First-principles data

cubic CuGaCl4 in P-43n, no. 218 by HSE06 -> E_form -1.09 eV per atom